Calculated properties

* SrAuGaN in P4/nmm: DFT-PBEsol (remark: doubtful) density of states within about 0.2 eV of the Fermi level 0.249 states/eV per atom
* Hf2SiO in P63/mmc, +0.5% biaxial strain in the (0001) plane: DFT-r2SCAN density of states within about 0.2 eV of the Fermi level 0.269 states/eV per atom, energy relative to the unstrained cell 0.549 meV/atom, mean in-plane stress, positive in tension 1.210 GPa
* YMnCo4 in F-43m: OFR2 density of states within about 0.2 eV of the Fermi level 1.043 states/eV per atom, spin polarisation near the Fermi level -78.19 %, largest spin moment on one atom 3.758 μB
* Au2InCuSb2 in R3m: rev-vdW-DF2 density of states within about 0.2 eV of the Fermi level 0.430 states/eV per atom